Calculated properties

Calculations on YMg$_2$Pd$_4$Zn [R-3m] with r2SCAN yield a field gradient Vzz (Zn) of -2.38 ×10²¹ V/m², a field gradient's asymmetry (Zn) of 0.00, a quadrupole coupling size (Zn) of 7.02 MHz and a highest NQR line (Zn) of 2.11 MHz.

Calculations on ZnRu$_2$O$_6$ [P321] with r2SCAN yield a net moment of 0.00 μB/atom.